Computed values

compound; space group; theory; calculated energy gap [eV]; measured
tetragonal Fe2OTe3Zn2; P-4m2; HSE; 1.4; -
rhombohedral Ca3CoO6Rh; R-3c; HSE; 1.6; -
tetragonal F5K2Pd; P4/mmm; HSE; 2.8; -
trigonal AgSb4Se7; P-3m1; r2SCAN+rVV10; 0.0; -
rhombohedral InSiTe3; R-3; rev-vdW-DF2; 0.5; -
orthorhombic indium oxyfluoride; Fddd; GW (G0W0 from r2SCAN); 3.7; -
claudetite (arsenic trioxide); P21/c; HSE; 5.0; band gap 4.0 eV (monoclinic)
βII-lithium iron silicate; -; HSE; 3.7; -
cubic F6GaNaRb2; Fm-3m; HSE; 8.7; -
hexagonal Co12Hf2P7; P-6; r²SCAN; 0.0; -
orthorhombic strontium hydroxyfluoride; Pmn21; HSE; 6.5; -
orthorhombic ordered GaSn0.5Ge0.5Se3; Fdd2; G0W0 with spin-orbit coupling; 1.6; GaSn0.5Ge0.5Se3 (orthorhombic): band gap 1.98 eV
Ca3Al2Ge3O12; Ia-3d; HSE; 5.7; optical gap 6.0 eV (garnet, approximate, absorption edge near 210 nm, diffuse reflectance)
monoclinic As5Ba8H; C2; HSE; 1.8; -
monoclinic AsO2Tl; Cc; HSE; 3.3; -
orthorhombic ordered Sc0.25Al0.75N; Amm2; evGW0; 4.7; -